r²SCAN + transition-state theory with r²SCAN vibrations predicts that the Si vacancy on Rh/Si-terminated MnP-type RhSi(101) (top atoms shifted to the lowest form found in the cut's own cell) (remark: this method missed its lab check on pure metals' adatoms; a lower path may exist; uses lower magnetic states in which it wasn't relaxed) has a log10 of the single-defect diffusivity transverse to [010] in cm² s⁻¹ at 300 °C of -23.7, a decimal logarithm of the thickness-weighted surface mass diffusivity δD in cm³/s at 100 °C, across [010], in the stoichiometric crystal of -56.7, a decimal logarithm of the thickness-weighted surface mass diffusivity δD in cm³/s at 300 °C, across [010], in the stoichiometric crystal of -39.6 and a decimal logarithm of the thickness-weighted surface mass diffusivity δD in cm³/s at 400 °C, across [010], in the stoichiometric crystal of -34.9. r²SCAN + transition-state theory with r²SCAN vibrations gives the Si adatom on Si-terminated CrB-type ZrSi(010) (ideal cut, lowest-energy termination) (remark: this method missed its lab check on pure metals' adatoms) a log10 of the single-defect diffusivity transverse to [001] in cm² s⁻¹ at 300 °C of -10.8, a decimal logarithm of the thickness-weighted surface mass diffusivity δD in cm³/s at 100 °C, across [001], in the stoichiometric crystal of -30.8, a decimal logarithm of the thickness-weighted surface mass diffusivity δD in cm³/s at 300 °C, across [001], in the stoichiometric crystal of -23.4 and a decimal logarithm of the thickness-weighted surface mass diffusivity δD in cm³/s at 400 °C, across [001], in the stoichiometric crystal of -21.4. r²SCAN + transition-state theory with r²SCAN vibrations gives a surface Si vacancy on Si-terminated Ta<sub>2</sub>Si(211) (CuAl<sub>2</sub> structure) (top atoms shifted to the lowest form found in the cut's own cell) (remark: this method missed its lab check on pure metals' adatoms; this form of the face wouldn't be stable in equilibrium) a log10 of the single-defect diffusivity transverse to [-111] in cm² s⁻¹ at 300 °C of -24.0, a decimal logarithm of the thickness-weighted surface mass diffusivity δD in cm³/s at 100 °C, across [-111], in the stoichiometric crystal of -49.3, a decimal logarithm of the thickness-weighted surface mass diffusivity δD in cm³/s at 300 °C, across [-111], in the stoichiometric crystal of -35.3 and a decimal logarithm of the thickness-weighted surface mass diffusivity δD in cm³/s at 400 °C, across [-111], in the stoichiometric crystal of -31.4. RPBE + transition-state theory with r²SCAN vibrations predicts that the Al atom adsorbed on the Al-terminated (11-1) surface of CuAl (space group C2/m) (top atoms shifted to the lowest form found in the cut's own cell, cell with β = 125°) (remark: the same calculation in r2SCAN missed its lab check on pure metals' adatoms; another, rearranged cut of this plane is lower; this form of the face wouldn't be stable in equilibrium) has a lg D<sub>defect</sub> (D in cm²/s, 300 °C, along [1-10]) of -7.8.